Calculated properties

| formula | space group | theory | remark | net spin moment [μ_B/atom] |
|---|---|---|---|---|
| FeMo3Al2 | P3m1 | r²SCAN | not the ground state | 0.4 |